DFT results

| Compound | Symmetry | Functional | Result |
|---|---|---|---|
| orthorhombic FeIr<sub>2</sub>Mn<sub>3</sub> | No. 38 | DFT-r2SCAN | volume 13.5 Å3/atom |
| orthorhombic GeTa<sub>5</sub> | No. 52 | DFT-r2SCAN | volume 17.4 Å3/atom |
| Ba2VO4 | P21/c | r²SCAN+U | density 5.33 g cm⁻³; energy above the lowest-energy combination of other phases -8 meV atom⁻¹ |
| SrCaS2 | Pmmn | AFQMC on cohesion (against r²SCAN) | change in cohesive energy on going from DFT to auxiliary-field QMC -0.04 eV per atom |